First-principles data

RPBE predicts that a CdHgS2(11-20) slab in P3m1, no. 156 (6.3 Å thick) has an ionization energy of 5.87 eV.
r2SCAN gives a neutral vacancy on the scandium sublattice (V_Sc) (site 2 of 3) in ScInN2 in Pm, no. 6 (24-atom host supercell) a total spin magnetic moment of the cell of 2.976 μB and a largest on-site spin moment of 0.337 μB.
MACE-MPA-0 (machine-learned potential) predicts that oxygen replacing nitrogen (O_N) (site 2 of 4) in MgZnSi2N4 in P2_1, no. 4 (substituted fraction x = 1/16) has an energy of substitution of -1.98 eV.
PBEsol predicts that BaTa3O6 in Cm, no. 8 has an a-axis lattice constant of 7.282 Å, a b-axis length of 12.18 Å and a unit cell dimension c of 2.849 Å.
SevenNet-l3i5 (machine-learned potential) predicts that SrMgHfTiO6 in Pmm2, no. 25 has a bulk modulus of 87 GPa.
HSE06 gives a Ge3Si(11-20) slab in P3m1, no. 156 (8.0 Å film with H-terminated surfaces) a theoretical direct gap E_g,dir of 2.361 eV.
PBEsol gives the (11-20) surface of α-LiAlO2 in R-3m (8.4 Å film) a mean distance to the closest neighbouring atom of 1.879 Å, a film thickness (nucleus to nucleus) of 7.039 Å and a minimum atomic pair distance r_min of 1.767 Å.
PBEsol predicts that an AgCuAs2S2(100) slab in Pmn2_1, no. 31 (7.6 Å thick) has an electronic density of states near the Fermi level (within about 0.2 eV) of 0.327 states/eV per atom.
PET-MAD-S 1.6 (machine-learned potential) predicts that the (010) surface of AgTlSe in Pnma (4.6 Å film) has a surface energy of 0.26 J m⁻².
PBEsol predicts that the (110) surface of MgWO4 in I41/amd (9.5 Å film) has a surface energy of 0.54 J m⁻².
PBE gives Mn3AlC in Pm-3m, no. 221 a largest on-site spin moment of 1.306 μB. Experimentally, Mn3AlC (Pm-3m) has an ordered moment of 1.25 μB (perovskite type, for Mn).
r2SCAN+rVV10 gives a two-dimensional (2D) nanosheet of tungsten disulphide in P6_3/mmc, no. 194 (5 monolayers) a cleavage energy of 0.39 J m⁻².
HSE06 gives a Pb5SeTe4(100) slab in C2/m, no. 12 (19.8 Å thick) a theoretical direct gap E_g,dir of 1.248 eV.
revPBE predicts that MoWPt3Au3 in I4mm, no. 107 (remark: doubtful: it includes the strain energy of another functional's geometry) has an excess enthalpy over a mechanical mixture of P4mm Mo2Pt3Au3 and P4mm W2Pt3Au3 of -3.222 meV atom⁻¹.
PBE predicts that a neutral vacancy on the arsenic sublattice (V_As) (next to 1 Ga and 3 In) in InGaAs2 in R3m, no. 160 (32-atom supercell, referenced to the pure elements) has a defect formation enthalpy ΔH_f of 2.08 eV.
PET-OMat-S (machine-learned potential) predicts that PtPd2NiSi3Ge in Pm, no. 6 has a volume per atom of 14.8 Å3/atom.